second intermediate in the aqueous cleavage of the Zr-O bond of Zr(OH)3-OZr(OH)3 (a cluster model of ZrO2) by two HF, 3 further explicit waters, etchant at 1 mol/L, its parts already together, a path on which the metal first binds the new group; at this point: with the bond whole and a new group other than water on the metal / B3LYP-D4/C-PCM / Zr-F bond length (entering group): 2.029 angstrom / ∠(new bond, bond to LG): 83 degrees